DFT results

1. bilayer with WTe₂ on top of MoTeS: r2SCAN+rVV10 with HSE06 band edges (remark: unreliable, as it has next to no gap) electron barrier from the lower sheet into the upper 1.01 eV
2. BaZrN₂ (001)/tetragonal BaTiO₃ (100) heterointerface: r2SCAN+rVV10 with HSE06 band edges valence offset (film less substrate) 0.914 eV, conduction offset (film less substrate) -0.387 eV
3. Pm-3m MgPd(111) on R-3m SrUO4(01-12): r2SCAN+rVV10 with HSE06 band edges (remark: this method failed a lab check: a barrier's change between two metals on one substrate) electron barrier 0.478 eV, hole barrier 2.88 eV
4. I4/mmm VNi3(001) on P42/mmc PtS(101): r2SCAN+rVV10 with HSE06 band edges (remark: this method failed a lab check: a barrier's change between two metals on one substrate) electron barrier 0.945 eV, hole barrier 0.622 eV